Task: estimate the r²SCAN result for the (10-10) surface of TaMoAs2 (space group P-3m1) (8.6 Å film).
Answer: density of states N(E) averaged over approximately E_F ± 0.2 eV 0.755 states/eV per atom

Q: What does r²SCAN give for the (10-10) surface of Sc3Ir2In3 (space group P-62m) (19.2 Å film) (remark: doubtful)?
A: The density of states N(E) averaged over approximately E_F ± 0.2 eV is 0.557 states/eV per atom.

Task: estimate the HISS result for the Al3 Mn4 Ta1(110) surface (space group P4/mmm) (film thickness 10.6 Å).
Answer: density of states N(E) averaged over approximately E_F ± 0.2 eV 0.298 states/eV per atom, spin polarization near the Fermi level -27.33 % and largest local spin magnetic moment μ_spin 4.164 μB

Q: What does GGA-PBEsol give for Ca1 Ge2 Pd1 Pt1 (space group P4/nmm)?
A: The density of states N(E) averaged over approximately E_F ± 0.2 eV is 0.448 states/eV per atom.

Task: estimate the r²SCAN result for the (110) surface of CaZrIr2 (space group P4/mmm) (6.8 Å film).
Answer: density of states N(E) averaged over approximately E_F ± 0.2 eV 0.604 states/eV per atom

Q: What does SG4 give for the Al1 Pt1 Y2(110) surface (space group P4/mmm) (film thickness 12.5 Å)?
A: The density of states N(E) averaged over approximately E_F ± 0.2 eV is 0.642 states/eV per atom.

Task: estimate the OFR2 result for Cr1 N5 Nb2 Ta2 (space group I4mm) (remark: not the ground state).
Answer: density of states N(E) averaged over approximately E_F ± 0.2 eV 0.409 states/eV per atom, spin polarization near the Fermi level 6.36 % and largest local spin magnetic moment μ_spin 2.806 μB

Q: What does LDA give for the (001) surface of AlSn4 (space group Ccce) (6.6 Å film)?
A: The density of states N(E) averaged over approximately E_F ± 0.2 eV is 0.572 states/eV per atom.

Q: What does r2SCAN+SOC give for an atomically thin sheet of Mo1 Re1 S3 Se1 (space group Cm) (3-layer-thick film)?
A: The density of states N(E) averaged over approximately E_F ± 0.2 eV is 0.477 states/eV per atom.

Q: What does HISS give for the Cu3 Pt2(110) surface (space group P42/m) (film thickness 8.2 Å)?
A: The density of states N(E) averaged over approximately E_F ± 0.2 eV is 0.365 states/eV per atom.

Q: What does r2SCAN+rVV10 give for an atomically thin sheet of As1 Mn1 S4 (space group C2/m) (2-layer-thick film)?
A: The density of states N(E) averaged over approximately E_F ± 0.2 eV is 0.163 states/eV per atom, the spin polarization near the Fermi level is -4.59 % and the largest local spin magnetic moment μ_spin is 2.795 μB.

Q: What does HSEsol give for the Nb1 Si4 Ti1(110) surface (space group C2/m) (film thickness 10.2 Å)?
A: The density of states N(E) averaged over approximately E_F ± 0.2 eV is 0.284 states/eV per atom.